DFT results

According to LAK on r²SCAN geometries, a Ga atom (bonded to 4 O; to 5 O without the defect; 2.21 Å from the defect) at an O vacancy (charge +2; the missing O was bonded to 1 In, 2 Ga and 1 Zn; nearest metals Ga at 2.1 Å, Ga at 2.2 Å, In at 2.5 Å, Zn at 2.8 Å and Ga at 3.7 Å) in InGaZnO4 in a low-density amorphous state at 5.53 g/cm³ (remark: such values missed their lab check; a learned potential made the glass; the sign means little, as η is near 1) has a quadrupole coupling C_Q of ⁷¹Ga of 14.3 MHz.

According to HSE06 on r²SCAN geometries, a Ga atom (bonded to 4 O; 3.87 Å from the defect) at an O vacancy holding two H (charge 0; as two H on metals; the missing O was bonded to 2 In and 1 Ga; nearest metals In at 1.8 Å, Ga at 1.8 Å, In at 2.3 Å, Ga at 3.1 Å and Ga at 3.2 Å) in amorphous indium gallium zinc oxide with an atomic ratio of In:Ga:Zn = 1:3:2 (remark: such values missed their lab check; a learned potential made the glass; the sign means little, as η is near 1) has a quadrupole coupling C_Q of ⁷¹Ga of -19.9 MHz.

At the HSE06 on r²SCAN geometries level, a Ga atom (bonded to 4 O; 3.99 Å from the defect) at interstitial H (charge +1; as a hydroxyl; nearest metals Ga at 2.3 Å, Ga at 2.3 Å, Ga at 2.8 Å, Ga at 2.8 Å and Ga at 3.2 Å) in amorphous-phase Ga2O3 (remark: such values missed their lab check; a learned potential made the glass) shows a quadrupole coupling C_Q of ⁷¹Ga of 15.9 MHz.